First-principles data

formula, symmetry, system, method, remark, largest spin moment on one atom [μB]
ErAgTe2, P-421m, -, HSE, -, 2.995
TlRuTeO6 (11-20), #149, slab thickness = 10.5 Å, r²SCAN, -, 0.575
CrWO4 (010), #65, slab thickness = 6.7 Å, HSE03, not the ground state, 2.925
CoHgC4N4S4, #82, -, GGA-PBEsol, -, 2.267
barium manganese tetrafluoride (BaMnF4), #36, "(010) facet, slab thickness = 7.5 Å", r2SCAN+rVV10, not the ground state, 4.354
SnGaNiSiO6, #146, -, HSE12, -, 1.747
RhBaSbO6, #149, -, Hartree-Fock, -, 1.530
In5Cu10B5AsS19, #1, -, PBEsol+D3(BJ)+U, -, 0.183
potassium metatantalate (KTaO3), #12, "Va(O)^{×} center (site 2 of 3), 30-atom host supercell", DD-RSH-CAM, "doubtful: differences from other cells or methods may come from unequal k-meshes, smearings or other settings", 0.471
monoclinic wolframite-type cupric tungstate (001), -, slab thickness = 5.0 Å, HSE, not the ground state, 0.768
Y5Ru2O12, C2/m, -, HSE, "doubtful: differences from other cells or methods may come from unequal k-meshes, smearings or other settings", 1.399
BiCoTlCl6 (11-20), #149, slab thickness = 6.7 Å, r2SCAN+rVV10, -, 2.555
ZnVO3, Pnma, "(001) surface, 7.5 Å film", HSE, -, 1.033
GaNiLa2O6, #12, -, optPBE-vdW, -, 0.755
Al2Co4FeCr, #166, -, GGA-PBEsol, -, 2.681
MnLaSbO6 (11-20), #149, slab thickness = 5.1 Å, GGA-PBEsol, -, 2.250